Computed values

[DFT (PBEsol)] cubic Ir13Al12Si16 (Pm-3m): volume = 14.9 Å3/atom